Computed values

* anti-K2NiF4-type Ca4Sb2O: derived from r2SCAN+rVV10, and from the RPA on the lowest face (on RPBE's orbitals, with r2SCAN+rVV10's relaxation) Griffith fracture toughness (RPA) 0.317 MPa √m
* rhombohedral Sc2 Si1 Te1 [R-3m, #166]: derived from r2SCAN, and from the RPA on the lowest face (on RPBE's orbitals, with r2SCAN's relaxation) Griffith fracture toughness (RPA) 0.42 MPa √m
* 3R-CuInO2: derived from r2SCAN, and from the RPA on the lowest face (on RPBE's orbitals, with r2SCAN's relaxation) Griffith fracture toughness (RPA) 0.437 MPa √m
* monoclinic F2 O2 Sr2 [C2/m, #12]: derived from r2SCAN+rVV10, and from the RPA on the lowest face (on RPBE's orbitals, with r2SCAN+rVV10's relaxation) Griffith fracture toughness (RPA) 0.271 MPa √m
* tetragonal Ba2 Hf1 O4 [I4/mmm, #139]: derived from r2SCAN+rVV10, and from the RPA on the lowest face (on RPBE's orbitals, with r2SCAN+rVV10's relaxation) Griffith fracture toughness (RPA) 0.461 MPa √m
* sinoite (Si2ON2): derived from r2SCAN, and from the RPA on the lowest face (on RPBE's orbitals, with r2SCAN's relaxation) Griffith fracture toughness (RPA) 1.01 MPa √m
* rock-salt KCl [Fm-3m, #225]: derived from r2SCAN, and from the RPA on the lowest face (on RPBE's orbitals, with r2SCAN's relaxation) Griffith fracture toughness (RPA) 0.097 MPa √m
* wurtzite GaN: derived from r2SCAN, and from the RPA on the lowest face (on RPBE's orbitals, with r2SCAN's relaxation) Griffith fracture toughness (RPA) 1.07 MPa √m